Computed values

formula  system  method  q_Bader(ads) [e]  work function shift upon adsorption [eV]  largest harmonic frequency of the adsorbed species [1/cm]
RuO3 on I/Ru(0001) at an I precoverage of 5.9 atoms/nm²  periodic surface cell of 1.02 square nanometres  rev-vdW-DF2  -0.99  0.53  855